Computed values

cubic NbCoRhZn [F-43m]
functional: DFT-r2SCAN
ħω_p: 2.44 eV
Fermi-surface rms average of vF: 2.78 ×10⁵ m/s
bulk resistivity × electron mean free path: 24.8 ×10⁻¹⁶ Ω m²

orthorhombic V2O5 [Pnma]
functional: r2SCAN+rVV10
bulk modulus: 26 GPa
measured: V2O5 (Pmmn): bulk modulus = 50 GPa

monoclinic AuSbO4 [Cc]
functional: r2SCAN shifted to the HSE06 gap
refractive index for 589 nm light polarised parallel to the b-axis: 2.89
n(589 nm) at 22° from c: 3.05
refractive index for 589 nm light polarised at an angle of 50° to the a-axis: 3.53

cubic RbK2IrH6 [Fm-3m]
functional: DFT-HSE06
theoretical energy gap: 4.7 eV

KAgCdS2 [P2/c]
functional: r2SCAN+rVV10 shifted to the HSE06 gap
refractive index for 589 nm light polarised parallel to the b-axis: 2.28
refractive index for 589 nm light polarised at an angle of 3° to the a-axis: 2.31
refractive index at 589 nm nearly normal to the ab plane: 2.35

rhombohedral Sc3Ni4Zn [R-3m]
functional: DFT-r2SCAN
C11: 186 GPa
C12: 99.2 GPa
C13: 86.9 GPa
C33: 195 GPa
C44: 27.9 GPa
C14: -6.2 GPa

monoclinic Mg4Pt2In3 [C2/m]
functional: DFT-r2SCAN
bulk modulus: 71 GPa

Sr2Cr(CO3)F5 [P21/c]
functional: r2SCAN+U
magnetization M: 0.2 μ_B/atom

monoclinic AgGe3Te4 [Pm]
functional: r2SCAN+rVV10
bulk modulus: 46 GPa

Mn8O10Cl3 [P1]
functional: r2SCAN+U
E_hull: 0.0 meV atom⁻¹
density: 4.13 g/cc

tetragonal Cs2TlTiOF5 [I4mm]
functional: DFT-r2SCAN
enthalpy of formation: -3.1 eV per atom

triclinic Pb8Fe3F24 [P-1]
functional: r2SCAN+U
bulk modulus divided by modulus of rigidity: 2.05
compressional wave velocity: 3.36 km/s
speed of sound (transverse waves): 1.83 km/s
average sound speed v_avg: 2.04 km/s
ΘD: 248 K
minimum lattice thermal conductivity: 0.65 W/m-K

Y4Ni3MnO12 [P-1]
functional: r2SCAN+U shifted to the HSE06 gap
theoretical blueshift of the absorption onset from the bandgap: 0.07 eV
E_onset (direct absorption, α = 10/μm): 1.68 eV
α at 589 nm (direct transitions only): 32 per μm
photovoltaic efficiency limit of a 0.5 μm film from direct optical transitions: 29.6 %

orthorhombic NiPt3Sn [Pnma]
functional: DFT-r2SCAN
density of states at the Fermi level with spin-orbit coupling: 0.63 per eV per atom

rhombohedral InSnSbSe [R3m], antimony-121 Mössbauer spectra
functional: r2SCAN+rVV10
antimony isomer shift referenced to InSb: -0.14 mm/s
signed quadrupole coupling constant (QCC) of Sb: 4.73 mm/s
Vzz(Sb): -10.8 ×10²¹ V/m²
asymmetry parameter η of the Sb EFG tensor: 0.00

Y2NiRh4As3 [P-4m2]
functional: DFT-r2SCAN
arsenic 4s occupation number per atom: 1.5
As 4s-band center vs. EF (occupied states): -12.42 eV
arsenic 4p occupation number per atom: 3.6
As 4p-band center vs. EF (occupied states): -4.75 eV

tetragonal V2Ni9As [P4/mmm]
functional: DFT-r2SCAN
site-resolved magnetic moment (V): 0.58 μ_B
site-resolved magnetic moment (As): 0.04 μ_B

trigonal Cu2TaF8 [P-3m1]
functional: DFT-r2SCAN
site-resolved magnetic moment (Cu): 0.42 μ_B

hexagonal MnRhSn [P6_3/mmc]
functional: DFT-r2SCAN
L*: 75
a*: 2
CIELAB yellow-blue coordinate b*: 7
CIELAB chroma: 7

Y2MgCoO6 [R-3]
functional: DFT-HSE06
theoretical min. direct gap: 2.70 eV

cubic Cs2Ba2(CO3)3 [I2_13]
functional: DFT-r2SCAN
bulk modulus under hydrostatic loading: 40.9 GPa

rhombohedral ordered HfAs0.5P0.5 [R3m]
functional: DFT-r2SCAN
mean Bader basin volume V_Bader of Hf: 14.0 Å^3
mean Bader basin volume V_Bader of As: 24.8 Å^3
mean Bader basin volume V_Bader of P: 22.2 Å^3

Ba2Ag2SbP [P-6m2]
functional: r2SCAN+rVV10
theoretical dE_g^dir/d ln V: -3.23 eV
bulk modulus under hydrostatic loading: 49.1 GPa

KNaCdO2 [C2/c]
functional: r2SCAN shifted to the HSE06 gap
n(589 nm) at 3° from c: 1.87
refractive index for 589 nm light polarised parallel to the b-axis: 1.91
refractive index (589 nm, nearly ⊥ bc plane): 1.94

alpha-CsSO2F
functional: DFT-r2SCAN
conduction-band effective mass: 4.80 mₑ

trigonal CuSbF6 [P-31c]
functional: DFT-r2SCAN
reflectivity at 450 nm: 0.0 %
reflectivity at 550 nm: 25 %
reflectivity at 633 nm: 47 %
reflectivity at 650 nm: 42 %

Sc2Ru3Sn5 [I-43m]
functional: DFT-r2SCAN
mean Bader basin volume V_Bader of Sc: 12.2 Å^3
mean Bader basin volume V_Bader of Ru: 21.1 Å^3
mean Bader basin volume V_Bader of Sn: 23.0 Å^3

orthorhombic Zr2CuZn3 [Pmm2]
functional: DFT-r2SCAN
mean Bader basin volume V_Bader of Zr: 15.4 Å^3
mean Bader basin volume V_Bader of Cu: 16.9 Å^3
mean Bader basin volume V_Bader of Zn: 17.4 Å^3

trigonal TlNiCrCl6 [P312]
functional: r2SCAN+U+rVV10
minimum chromium–chlorine bond distance d_min: 2.36 Å
minimum nickel–chlorine bond distance d_min: 2.40 Å
minimum thallium–chlorine bond distance d_min: 3.14 Å

orthorhombic ZrTi4In [Cmmm]
functional: DFT-r2SCAN
bulk modulus: 100 GPa

hexagonal LuPdAl [P-62m]
functional: DFT-r2SCAN
theoretical energy gap: 0.0 eV

cubic BaCu3S3 [Pm-3n]
functional: DFT-r2SCAN
Vzz(Ba): 0.00 ×10²¹ V/m²
Vzz(Cu): -0.46 ×10²¹ V/m²
asymmetry parameter η of the Cu EFG tensor: 0.00
Cu quadrupolar coupling magnitude: 2.47 MHz
highest Cu NQR frequency: 1.23 MHz
Vzz(S): 3.74 ×10²¹ V/m²